Formula	Symmetry	Theory	Remark	Formation energy [eV/atom]
Ru2Pt	P-62m	DFT (PBEsol)	-	0.06
Ca2AuGa	Fm-3m	SCAN	-	-0.71
ordered Mg0.4Zn0.6S0.2Se0.8	R3m	r2SCAN+D3(BJ)	doubtful: it includes the strain energy of another functional's geometry	-1.09
Ta2Au3	P4/nmm	hybrid DFT (HSE06)	-	-0.01
ordered In0.6Al0.4N	I-4m2	PBEsol+D3	doubtful: it includes the strain energy of another functional's geometry	-0.74
Ag8Ga	I4/mmm	hybrid DFT (HSE06)	-	-0.01
Zn2AsI	I-42d	SevenNet-0 (machine-learned potential)	-	-0.36
MgNiAgIn	F-43m	DFT (r2SCAN)	-	-0.12
La2Ti2SiO9	C2/m	optB88-vdW	doubtful: it includes the strain energy of another functional's geometry	-3.57
Sr3PbSe4	Pmmm	PET-OMat-S (machine-learned potential)	-	-1.69
GaTlF6	R-3	DFT (LDA)	-	-2.33
TaNb2N	C2/m	DFT (r2SCAN)	-	-0.71
BaRhNiGa2	I-4m2	hybrid DFT (HSE06)	-	-0.55
MgAgCu2	I4/mmm	SG4	-	-0.04
MgZn5CdO7	Cm	hybrid DFT (HSE06)	-	-1.61
LiMgPtSn	F-43m	OFR2	-	-0.67
In2S2Te	Immm	revTPSS	doubtful: it includes the strain energy of another functional's geometry	-0.37
Pb3Ge2Si	P3m1	DFT (PBEsol)	-	0.34
YSc2InN4	P4/mmm	MACE-MPA-0 (machine-learned potential)	-	-1.28
Ta4BN	I-4m2	SevenNet-l3i5 (machine-learned potential)	-	-0.54
PtPdSi4	P4/mmm	hybrid DFT (HSE06)	-	-0.36
NbW	Pmm2	hybrid DFT (HSE06)	doubtful: it includes the strain energy of another functional's geometry	0.12
CrFe4Pd	F-43m	PET-OMat-S (machine-learned potential)	-	0.04
ordered Cd0.5Hg0.5Se	I-42d	WC	doubtful: it includes the strain energy of another functional's geometry	-0.39